| compound | system | functional | remark | barrier for 10 Å migration out of its deepest site [eV] |
|---|---|---|---|---|
| excess Mg atom in non-crystalline LaAlO3 | charge +2, mean over cells | DD-PBE0 on r2SCAN geometries | not checked against measurements; a learned potential made the glass; a lower path may be missing | 2.91 |
| an extra Ru atom in amorphous Ga2O3 | charge +3, mean over cells | PBEsol on r2SCAN geometries | not checked against measurements; a learned potential made the glass; a saddle is unconfirmed; a lower path may be missing | 4.25 |
| an extra Na atom in amorphous sp²-bonded BN | charge +1, mean over cells | HSE06 on r2SCAN geometries | not checked against measurements; the glass is a bond-switching model | 1.57 |
| extra Ga atom in organosilicate glass (SiCOH) whose bridges are one-quarter CH2 | charge +1, mean over cells | r2SCAN meta-GGA | not checked against measurements; the glass is a bond-switching model | 0.72 |
| one excess K atom in amorphous carbon hydrogenated to 36 at.% H | charge +1, mean over cells | HSE06 on r2SCAN geometries | not checked against measurements; the glass is a bond-switching model; a lower path may be missing | 1.46 |
| an extra Na atom in amorphous SiO2 of low density | charge 0, mean over cells | DD-PBE0 on r2SCAN geometries | not checked against measurements; the glass is a bond-switching model; charge or spin leaves the guest in some cells | 0.55 |
| excess Be atom in non-crystalline InGaZnO4 | charge +2, mean over cells | r2SCAN+rVV10 on r2SCAN geometries | not checked against measurements; a learned potential made the glass; a lower path may be missing | 2.52 |
| an extra Al atom in amorphous HfSiO4 | charge +3, mean over cells | r2SCAN+rVV10 on r2SCAN geometries | not checked against measurements; a learned potential made the glass | 3.09 |
| extra Na atom in amorphous phosphosilicate with eight Si per P | charge +1, mean over cells | HSE06 on r2SCAN geometries | not checked against measurements; the glass is a bond-switching model | 0.92 |
| K interstitial in amorphous SiOCN with an H content of 11% | charge +1, mean over cells | r2SCAN+rVV10 on r2SCAN geometries | not checked against measurements; the glass is a bond-switching model | 1.13 |
| excess K atom in non-crystalline La2Si2O7 | charge +1, mean over cells | r2SCAN+rVV10 on r2SCAN geometries | not checked against measurements; a learned potential made the glass | 2.12 |
| an extra Na atom in amorphous SiOCN with 11% H | charge +1, mean over cells | DD-PBE0 on r2SCAN geometries | not checked against measurements; the glass is a bond-switching model | 0.86 |
| an extra Cu atom in amorphous GeO2 | charge 0, mean over cells | r2SCAN meta-GGA | not checked against measurements; a learned potential made the glass | 1.69 |
| excess Ca atom in non-crystalline Si3N4 | charge 0, mean over cells | HSE06 on r2SCAN geometries | not checked against measurements; a learned potential made the glass; the guest binds to a flaw of the glass in some cells; an electronic state is unsure; a lower path may be missing | 5.11 |
| excess Al atom in non-crystalline CaMgSi2O6 | charge 0, mean over cells | PBEsol on r2SCAN geometries | not checked against measurements; a learned potential made the glass; charge or spin leaves the guest in some cells; a lower path may be missing | 3.39 |
| excess Li atom in non-crystalline Y2Si2O7 | charge +1, mean over cells | DD-PBE0 on r2SCAN geometries | not checked against measurements; a learned potential made the glass | 1.49 |